We ran HSE on oxygen substituting for nitrogen next to a missing aluminum atom in 2H-AlN (charge +1, spin 3/2, about Cs symmetry, nucleus: Al with 4 N at 1.87 to 1.88 Å, 1.88 Å from the atom with the most spin, mean of 2 alike, the lower in isotropic coupling's size of 2 such) (remark: a state with opposed spins is lower; the ground state is unsure; the isotropic part lacks core polarization) and found that its isotropic ²⁷Al hyperfine coupling a is -9.39 MHz and its axial ²⁷Al hyperfine coupling b (A∥ = a + 2b) is 0.38 MHz.
When aluminum substituting for gallium next to a nitrogen interstitial in hexagonal GaN (charge +1, spin 1, about Cs symmetry, nucleus: Al with 4 N at 1.85 to 1.90 Å, part of the defect, 2.69 Å from the atom with the most spin) is calculated with PBEsol on HSE06 geometries (remark: the isotropic part lacks core polarization), the isotropic ²⁷Al hyperfine coupling a is 29.7 MHz and the axial ²⁷Al hyperfine coupling b (A∥ = a + 2b) is 4.26 MHz.
When interstitial carbon in sapphire (Al2O3) (charge +1, spin 1/2, about C1 symmetry, nucleus: Al with 5 O at 1.80 to 2.06 Å and 1 C at 1.86 Å, 1.86 Å from the atom with the most spin) is calculated with r²SCAN on HSE06 geometries (remark: this charge is never the stable one; the isotropic part lacks core polarization), the isotropic ²⁷Al hyperfine coupling a is -30.9 MHz and the axial ²⁷Al hyperfine coupling b (A∥ = a + 2b) is 2.75 MHz.
When substitutional aluminum next to substitutional aluminum in diamond cubic Si (charge -1, spin 1/2, about D3d symmetry, nucleus: Al with 3 Si at 2.40 to 2.41 Å and 1 Al at 2.64 Å, part of the defect and with the most spin, mean of 2 alike) is calculated with PBEsol on HSE06 geometries (remark: the isotropic part lacks core polarization), the isotropic ²⁷Al hyperfine coupling a is 44.1 MHz and the axial ²⁷Al hyperfine coupling b (A∥ = a + 2b) is 27.0 MHz.